{"compound": "K6Ir2O9", "space_group": "Pmmn", "method": "r²SCAN", "maximum atomic magnetic moment μ_max [Bohr magnetons]": 0.65, "spontaneous magnetization [T]": 0.00, "energy of the lowest non-ferromagnetic order relative to the ferromagnetic state [meV per magnetic atom]": -5}
{"compound": "Al16 Pd7 Sc6", "space_group": "Fm-3m", "method": "r²SCAN", "remark": "the magnetic order is undecided", "maximum atomic magnetic moment μ_max [Bohr magnetons]": 0.28, "spontaneous magnetization [T]": 0.08, "magnitude of the spin polarization at the Fermi level [%]": 12, "energy of the lowest non-ferromagnetic order relative to the ferromagnetic state [meV per magnetic atom]": 0.0}
{"compound": "Cu1 Mg1 Mo1 O8 W1", "space_group": "P-1", "method": "r²SCAN", "maximum atomic magnetic moment μ_max [Bohr magnetons]": 0.67, "spontaneous magnetization [T]": 0.00, "energy of the lowest non-ferromagnetic order relative to the ferromagnetic state [meV per magnetic atom]": -17}
{"compound": "Mo1 N1 S34 W18", "space_group": "P3m1", "method": "r2SCAN+rVV10", "remark": "the magnetic order is undecided", "maximum atomic magnetic moment μ_max [Bohr magnetons]": 2.40, "spontaneous magnetization [T]": 0.04, "energy of the lowest non-ferromagnetic order relative to the ferromagnetic state [meV per magnetic atom]": -1}
{"compound": "Si4 Y5", "space_group": "Pnma", "method": "r²SCAN", "remark": "the magnetic order is undecided", "maximum atomic magnetic moment μ_max [Bohr magnetons]": 0.26, "spontaneous magnetization [T]": 0.13, "magnitude of the spin polarization at the Fermi level [%]": 8, "energy of the lowest non-ferromagnetic order relative to the ferromagnetic state [meV per magnetic atom]": 3}
{"compound": "Ge1 Ti3", "space_group": "I-4", "method": "r²SCAN", "remark": "the magnetic order is undecided", "maximum atomic magnetic moment μ_max [Bohr magnetons]": 0.41, "spontaneous magnetization [T]": 0.00, "magnitude of the spin polarization at the Fermi level [%]": 0.00, "energy of the lowest non-ferromagnetic order relative to the ferromagnetic state [meV per magnetic atom]": -3}
{"compound": "Ga1 Ge1 Ti4", "space_group": "P-6", "method": "r²SCAN", "maximum atomic magnetic moment μ_max [Bohr magnetons]": 0.60, "spontaneous magnetization [T]": 0.00, "magnitude of the spin polarization at the Fermi level [%]": 0.00, "energy of the lowest non-ferromagnetic order relative to the ferromagnetic state [meV per magnetic atom]": -11}
{"compound": "O32 P1 Ru1 Sn2 Zr12", "space_group": "I-42m", "method": "r²SCAN", "maximum atomic magnetic moment μ_max [Bohr magnetons]": 3.00, "spontaneous magnetization [T]": 0.00, "energy of the lowest non-ferromagnetic order relative to the ferromagnetic state [meV per magnetic atom]": -3}
{"compound": "Mn2 O5 Ti1", "space_group": "Cmc21", "method": "HSE", "maximum atomic magnetic moment μ_max [Bohr magnetons]": 3.23, "energy of the lowest non-ferromagnetic order relative to the ferromagnetic state [meV per magnetic atom]": -19}
{"compound": "B2 Mn2 Pt1", "space_group": "Cmmm", "method": "r²SCAN", "maximum atomic magnetic moment μ_max [Bohr magnetons]": 3.39, "spontaneous magnetization [T]": 0.00, "magnitude of the spin polarization at the Fermi level [%]": 0.00, "energy of the lowest non-ferromagnetic order relative to the ferromagnetic state [meV per magnetic atom]": -120}
{"compound": "GeMo2O6", "space_group": "P42/mnm", "method": "r²SCAN", "maximum atomic magnetic moment μ_max [Bohr magnetons]": 0.48, "spontaneous magnetization [T]": 0.00, "energy of the lowest non-ferromagnetic order relative to the ferromagnetic state [meV per magnetic atom]": -26}
{"compound": "GdAg7ZnSn3Te4Se8", "space_group": "P1", "method": "r2SCAN+rVV10", "remark": "the magnetic order is undecided", "maximum atomic magnetic moment μ_max [Bohr magnetons]": 6.99, "spontaneous magnetization [T]": 0.12, "energy of the lowest non-ferromagnetic order relative to the ferromagnetic state [meV per magnetic atom]": 0.0}